According to DFT-PBE, Au2VCS (P-6m2) (remark: doubtful) has a lattice constant c of 9.060 Å.
As measured, unstrained CuH (wurtzite (B4), P63mc) has a density of 6.38 g/cm³. As measured, unstrained CuH (wurtzite, P63mc) has a = 2.89, c = 4.61 Å (X-ray and neutron diffraction). According to DFT-PBEsol, cuprous hydride (P63mc) (-1% biaxial strain in the (10-10) plane) has a lattice constant c of 4.454 Å, a density of 6.930 g/cm³, a mean distance to the nearest neighbour of 1.713 Å, a shortest distance from H to its first shell of neighbours of 1.713 Å, a longest distance from H to its first shell of neighbours of 1.717 Å and a strain normal to the (10-10) plane of 1.292 %.
According to DFT-PBE, lead zirconate titanate 50/50 (I4mm) (remark: doubtful) has a lattice constant c of 8.661 Å.
According to DFT (r2SCAN), ThSbTe (P4/nmm) (-2% biaxial strain in the (100) plane) has a lattice constant c of 8.992 Å, a density of 8.982 g/cm³, a mean distance to the nearest neighbour of 3.226 Å, a shortest distance from Te to its first shell of neighbours of 3.283 Å, a longest distance from Te to its first shell of neighbours of 3.288 Å and a strain normal to the (100) plane of 2.024 %.
As measured, unstrained ZnS (wurtzite 2H, P63mc) has a density of 4.09 g/cm³ (X-ray density). As measured, unstrained ZnS (wurtzite, P63mc) has a = 3.814, c = 6.257 Å. According to DFT-PBE, hexagonal zinc monosulfide (-1% biaxial strain in the (10-10) plane) has a lattice constant c of 6.244 Å, a density of 4.053 g/cm³, a mean distance to the nearest neighbour of 2.348 Å, a shortest distance from Zn to its first shell of neighbours of 2.348 Å, a longest distance from Zn to its first shell of neighbours of 2.354 Å and a strain normal to the (10-10) plane of 0.806 %.
At the DFT (r2SCAN) level, Ru2Ni (P4/nmm) (-2% biaxial strain in the (100) plane) shows a lattice constant c of 10.58 Å, a density of 11.73 g/cm³, a mean distance to the nearest neighbour of 2.518 Å, a shortest distance from Ni to its first shell of neighbours of 2.423 Å, a longest distance from Ni to its first shell of neighbours of 2.689 Å and a strain normal to the (100) plane of 1.486 %.
According to DFT-PBE, the Nb-Ni-Al compound NbNiAl2 (I-4m2) (-1% uniaxial strain along [100]) has a lattice constant c of 8.217 Å, a density of 5.758 g/cm³, a mean distance to the nearest neighbour of 2.686 Å, a shortest distance from Ni to its first shell of neighbours of 2.686 Å, a longest distance from Ni to its first shell of neighbours of 2.823 Å and a mean transverse strain of 0.465 %.
At the DFT-PBEsol level, cadmium mercury sulfide (CdHgS2) (P3m1) (-2.4% biaxial strain in the (10-10) plane) shows a lattice constant c of 6.588 Å, a density of 6.353 g/cm³, a mean distance to the nearest neighbour of 2.517 Å, a shortest distance from S to its first shell of neighbours of 2.512 Å, a longest distance from S to its first shell of neighbours of 2.539 Å and a strain normal to the (10-10) plane of 2.782 %.